First-principles data

- HfZrBi [I4mm], (110) surface, 7.9 Å film: TM (remark: doubtful: it includes the strain energy of another functional's geometry) specific surface energy 1.5 J m-2
- KGeF2Cl [P21/m], (010) surface, 5.9 Å film: vdW-DF-C09 conduction band minimum below the vacuum level 2.0 eV